At the DFT-r2SCAN level, CaIr2Al9 in P6/mmm shows a unit-cell edge length a of 8.125 Å and a length of lattice vector c of 3.929 Å.
At the DFT-r2SCAN level, Al substituting for Pt (site 1 of 2) in YRh2Pt in C2/m (1 in 9) shows a unit-cell edge length a of 9.154 Å, a lattice parameter b of 5.282 Å, a length of lattice vector c of 9.173 Å, a doped-site bond distance d$_{avg}$, averaged over the 6 nearest neighbours of 2.576 Å and a volumetric strain based on volume per atom of -0.140 %.
According to DFT-PBEsol, Zr4NiGa in I422 has a unit-cell edge length a of 6.672 Å and a length of lattice vector c of 5.028 Å.
At the DFT-r2SCAN level, C-site N (next to 3 Hf and 3 W) in HfWNbC$_3$ in P3m1 (16.7% N-doped) shows a unit-cell edge length a of 3.172 Å, a length of lattice vector c of 7.742 Å, a doped-site bond distance d$_{avg}$, averaged over the 6 nearest neighbours of 2.292 Å and a volumetric strain based on volume per atom of -0.256 %.